First-principles data

We ran r2SCAN meta-GGA on Co6ZrGe4Si2 in P-6m2 (+1% biaxial strain in the (0001) plane) and found that its relative change in the (0001) interplanar spacing is -0.510 %.
We ran WC on Nb5Ag3 in C2/m and found that its density of states within about 0.2 eV of the Fermi energy is 0.864 states/eV per atom.
When Al7Co5 in Amm2 is calculated with EAM (force field) (remark: without LO-TO splitting), the maximum zone-center phonon frequency (no LO-TO splitting) is 331 1/cm.
We ran PET-OMat-S (machine-learned potential) on Pt2NiCo2 in R3m and found that its lowest Γ-point phonon frequency excluding acoustic modes (imaginary reported as negative) is 97.62 1/cm.
When Hf5PbSe8 in C2/m is calculated with HSE06 hybrid DFT (remark: doubtful: it includes the strain energy of another functional's geometry), the formation energy is -1.13 eV atom⁻¹.
When Ag3PS4 in I-42m (-3% biaxial strain in the (001) plane) is calculated with PBEsol+D3, the elastic strain energy is 5.428 meV/atom and the mean in-plane normal stress in the tension-positive convention is -1.548 GPa.
When Ta3W2Mo in Cmmm (+1% biaxial strain in the (100) plane) is calculated with DFT (PBEsol), the density of states within about 0.4 eV of the Fermi energy is 0.740 states/eV per atom and the mean in-plane normal stress in the tension-positive convention is 3.062 GPa.
When Ga5FeZr6 in Immm is calculated with r2SCAN meta-GGA (remark: doubtful: it includes the strain energy of another functional's geometry), the formation energy is -0.48 eV atom⁻¹.
We ran r2SCAN meta-GGA on VNbLu2O8 in C2 (at 1.5 GPa) and found that its optical transition energy (median) is 7.673 eV.
We ran optB88-vdW on NbZn2In in P4/mmm (on the lattice of NbZn2Al) and found that its calculated Eg is 0.00 eV.
We ran DFT (PBEsol) on PbPd7As2 in I4/mmm (remark: without LO-TO splitting) and found that its maximum zone-center phonon frequency (no LO-TO splitting) is 227 1/cm.
Measurements on TaS2 (P-3m1) find a density of 7.1 g/cm³ (1s, pycnometry) and a = 3.36, c = 5.9 Å (1T, 298 K, powder X-ray diffraction). We ran r²SCAN+D3(BJ) on 1T-TaS2 in P-3m1 and found that its volumetric mass density is 7.013 g cm⁻³, its average nearest-neighbor distance is 2.464 angstrom, its lattice constant a is 3.363 angstrom, its lattice parameter c is 5.925 angstrom and its minimum Ta–neighbor distance d_min is 2.464 angstrom.
We ran HSE06 hybrid DFT on SnIn3Cu12 in P4/mmm and found that its formation energy is -0.03 eV atom⁻¹.
When a sheet of GeBiSbTe4 is calculated with MS2 (remark: doubtful), the electron affinity is 4.85 eV.
When Ni5MoNb6 in Immm is calculated with MACE-MPA-0 (machine-learned potential), the formation energy is -0.08 eV atom⁻¹.
When AuPtO2 in P2/m (-3% uniaxial strain along [001]) is calculated with r2SCAN meta-GGA, the lattice constant a is 6.086 angstrom, the b lattice parameter is 3.119 angstrom, the lattice parameter c is 6.033 angstrom, the volumetric mass density is 12.47 g cm⁻³, the average nearest-neighbor distance is 2.090 angstrom and the shortest center-to-vertex distance in the Au coordination polyhedron is 1.992 angstrom.
When BrI in Cmcm is calculated with optPBE-vdW (remark: doubtful: it relaxed to a cell whose proportions differ from the given one's by over 8%), the directional harmonic mean hole mass ⟨1/mh*⟩⁻¹ is 1.566 m₀.
When Al2Ru2Ce2C in C2/m (-1% uniaxial strain along [100]) is calculated with DFT (PBEsol), the longest center-to-vertex distance in the Al coordination polyhedron is 2.732 angstrom and the mean transverse normal strain is 0.303 %.
We ran PBEsol+DMFT on Ir2CoPdSi2 in P3m1 and found that its maximum dynamically screened moment of a d shell in the paramagnetic state is 1.082 Bohr magnetons, its max. d-shell μ_inst is 1.633 Bohr magnetons and its quasiparticle mass enhancement 1/Z is 1.910.
We ran r²SCAN+D3(BJ) on Pt2VS4Te2 in C2/m (remark: doubtful) and found that its degree of spin polarisation around EF is 57.81 %.
We ran MACE-MPA-0 (machine-learned potential) on CdZn2Au8 in C2/m and found that its formation energy is -0.14 eV atom⁻¹.
When HfBa2OS3 in Immm (+1% biaxial strain in the (001) plane, other dimensions held) is calculated with SCAN0, the calculated Eg is 3.55 eV.
When Au in I4/mmm is calculated with TPSS, the density of states within about 0.2 eV of the Fermi energy is 0.284 states/eV per atom and the average Fermi velocity is 13.79 10⁵ m/s.
In experiments on UPtGa (P-62m), the saturation moment per atom is 0.4 μB (Fe2P type, polycrystal, 4.2 K, spontaneous moment). When UPtGa in P-62m is calculated with DFT-LDA, the net spin moment is 0.63 μ_B/atom.